crystal & space group & functional & atomic volume [A^3/atom] \\
\hline
LaCu2Zn2 & I4/mmm & r²SCAN & 18.1 \\